Within DFT (LDA), the CdSeO4(100) surface (Pmn21, orthorhombic) (13.1 Å thin film) is found to have an electron affinity of 6.14 eV.

Sn substituting for P (site 4 of 6) in RuP3 (P-1) (1 in 36) was studied in DFT-PBEsol, where its substitution energy equals 2.53 eV.

Within DFT-r2SCAN, neutral Sc(Sn) in scandium tin nitride Sc3SnN2 (P63/mmc, hexagonal) (supercell size: 36 atoms) is found to have a density of states within about 0.4 eV of the Fermi level of 0.380 states/eV per atom.

Ga substituting for In in CaLaZnIn (F-43m) (1 in 8) was studied in DFT-HSE06, where its substitution energy equals 0.02 eV.

The (111) face of scandium tin oxide Sc6Sn2O (Fm-3m, cubic) (15.3 Å thin film) was studied in DFT-PBEsol, where its surface energy equals 1.28 J/m².

The (100) surface of Cd3Zn2Se2Te3 (Imm2) (8.7 Å film) was studied in DFT (LDA) (remark: doubtful: it includes the strain energy of another functional's geometry), where its surface energy equals 0.35 J/m².

the Au-Cu compound Au8Cu (I4/mmm, tetragonal) was studied in DFT-r2SCAN, where its lattice constant a equals 8.747 Å and its lattice constant c equals 3.985 Å.

The (001) surface of YGaF6 (Fm-3m) (12.2 Å film) was studied in DFT-HSE06, where its theoretical smallest direct gap equals 7.313 eV.